Calculations on Ag2CdMgSc2Te6 (No. 1) with MS0 yield a mixing energy relative to MgAgScTe3 and CdAgScTe3 in the Cm structure of 0.075 meV per atom.